## the gas-phase oxidative addition Ru(chd)(CO)2 + H2 → RuH2(chd)(CO)2, chd: 1,3-cyclohexadiene
PBE0-D3(BJ)//ωB97X-D3(BJ) results
remark: the same calculation in ωB97M-V missed its lab check on activation energies; a lower saddle may exist
H(TS) − ΣH(isolated starting reactants) at 298 K for step 2 of 2 on the singlet path: -47.0 kJ mol⁻¹